Computed values

Formula, Space group, Case, Method, Remark, Result
hexagonal aluminium nitride, No. 186, "substitutional Zr on the Al site at the (11-20) prismatic stacking fault, with a shift of 1/2[1-101], charge +1", HSE06 on r2SCAN geometries, not checked against measurements, segregation energy at the site closest to the fault plane (negative = bound) -0.151 eV
the gas-phase reaction Zr(MeCp)2Me(OMe) + H2O → Zr(MeCp)Me(OH)(OMe) + MeCpH, -, -, r2SCAN-D4//PBE0-D3(BJ), not checked against measurements; the barrier from the reactants' complex may be much higher, "apparent enthalpy barrier of the single step at 298 K, relative to infinitely separated reactants 63.9 kJ/mol"
amorphous Al₂O₃ with one added In atom, -, "charge +2, Fermi level at mid-gap, mean over cells' lowest sites", r2SCAN meta-GGA, not checked against measurements; a learned potential made the glass, heat of solution relative to bulk In 2.34 eV; E_sol (ref. free In atom) -0.05 eV
amorphous gallium-zinc oxide (5:1 Ga:Zn), -, "Ga atom (bonded to 5 O; 3.59 Å from the defect) at an O vacancy (charge 0; the missing O was bonded to 2 Ga and 1 Zn; nearest metals Ga at 1.6 Å, Ga at 1.8 Å, Zn at 2.5 Å, Ga at 3.0 Å and Ga at 3.3 Å)", r2SCAN meta-GGA, not checked against measurements; a learned potential made the glass; with the core hole its sign may differ, "Ga 1s XPS binding energy shift (initial-state approximation) referenced to the mean of all Ga sites in the defect-free film -0.06 eV; Ga 1s BE shift (initial state only, same atom, defective minus pristine) -0.03 eV"
B1-phase Al₀.₆₇Sc₀.₃₃N with Ti occupying 6.25% of the cation sites and 2.08% of the cation sites vacant for charge compensation, -, "stress-free, one quasi-random Al28Sc16Ti3N48 cell", HSE06 on r2SCAN+rVV10 geometries, the same calculation in r2SCAN+rVV10 missed its lab check, relative energy (wurtzite phase = 0) 56.4 meV per formula unit
180° polarization domain wall on (31-40) in wurtzite-structure SiC, -, "an IDB* with a kink every 3½ cells, whose step moves those kinks, at -4% biaxial strain across the polar axis", HSE06 on r2SCAN+rVV10 geometries, not checked against measurements; small changes of the gap are unreliable, "calculated band gap (of a single domain, on the supercell's k-mesh) 2.7 eV; calculated band gap (with the walls, on the supercell's k-mesh) 2.8 eV; valence band edge relative to the single-domain value -0.05 eV; conduction-band edge shift relative to a single domain 0.11 eV"
reaction 3 MoCl4(g) + 1/2 Si2Cl6(g) + 15/2 H2(g) → Mo3Si(s) + 15 HCl(g), -, -, ωB97M(2) with measured sublimation enthalpies and rev-vdW-DF2's formation energy of the solid, the same calculation in ωB97M-V missed its lab check, 298 K reaction enthalpy -0.22 eV
gas-phase dissociative electron attachment e⁻ + MoCl4(OMe) → MoCl3(OMe)⁻ + Cl, -, -, B2GP-PLYP-D3(BJ)//ωB97X-D3(BJ), not checked against measurements, thermochemical threshold Eth(0 K) 0.29 eV
reaction HCl* + O* → OH* + Cl* on Ru/Si-terminated CsCl-type RuSi(110), -, -, r2SCAN+rVV10//rev-vdW-DF2, not checked against measurements, "surface reaction energy ΔE, each adsorbate in its own cell -0.57 eV"
pair of (001) TiN electrodes separated by amorphous HfO₂ and amorphous SiO₂ (stack enriched in O by 1.7 atoms/nm²), -, "O atom (bonded to 1 H at 0.99 Å, 1 Si at 1.67 Å and 1 Ti at 2.19 Å; bonded to the added H; 2.1 Å into the amorphous SiO2 from the electrode's outer plane) at interstitial H (2.3 Å into the amorphous SiO2 from the electrode's outer plane) in a stack", r2SCAN ΔSCF, atoms' shifts narrowly missed their lab check; one small model of the interface, O 1s BE shift vs. the same atom without the defect 2.62 eV
cubic metallic rhodium, No. 225, "CTB on (111), under 2% tensile biaxial strain in the plane", LDA on r2SCAN geometries, not checked against measurements, fault energy per unit area 89.6 mJ/m²
bare Ru(0001) vs. a-HfO₂ (6.7 OH/nm²), -, "initial uptake of HfCl4 after the inhibitor 2,2,6,6-tetramethyl-3,5-heptanedione (enol) (100 Pa; a layer with a one-molecule gap in each cell wherever it stays), precursor at 10 Pa", transition-state theory on rev-vdW-DF2//r2SCAN+rVV10 (no better than guessing on published processes), "this method missed its lab check on sticking probabilities; first steps on ideal surfaces, not a film's selectivity; one patch of a glass that a learned potential made; this approach missed its lab check on selectivity; uptake on Ru(0001) is rough", log10 of the uptake rate ratio of Ru(0001) to HfO₂ at 150 °C 0.0